[HSE06 with spin–orbit coupling] ScRhF6 in R-3, electrons: absolute Seebeck coefficient S(T = 900 K) at doping level N = 1e+18 cm⁻³ = -833 μV/K, absolute Seebeck coefficient S(T = 900 K) at doping level N = 1e+19 cm⁻³ = -635 μV/K, absolute Seebeck coefficient S(T = 900 K) at doping level N = 1e+20 cm⁻³ = -436 μV/K, absolute Seebeck coefficient S(T = 900 K) at doping level N = 1e+21 cm⁻³ = -237 μV/K
[r2SCAN with spin–orbit coupling] tetragonal calcium acetylide in #139, electron carriers: absolute Seebeck coefficient S(T = 900 K) at doping level N = 1e+18 cm⁻³ = -616 μV/K, absolute Seebeck coefficient S(T = 900 K) at doping level N = 1e+19 cm⁻³ = -419 μV/K, absolute Seebeck coefficient S(T = 900 K) at doping level N = 1e+20 cm⁻³ = -227 μV/K, absolute Seebeck coefficient S(T = 900 K) at doping level N = 1e+21 cm⁻³ = -77 μV/K